Computed values

## orthorhombic PO₂ (#31)
r²SCAN+rVV10 results
magnetic moment: 0.00 μB per atom

## hexagonal Mn₄Ni₃Cu₃Al₂ (#187)
r²SCAN results
volume: 12.8 Å³ per atom

## α-NaFeO2-type SrHfN₂ (#166)
HSE06, on r²SCAN's cells results
HSE06 gap's slope with pressure: -10.4 meV per GPa
slope of the HSE06 band gap with the logarithm of the volume: 1.75 eV

## orthorhombic Ba₂BiInTe₅ (#36)
r²SCAN+rVV10 results
volume: 36.8 Å³ per atom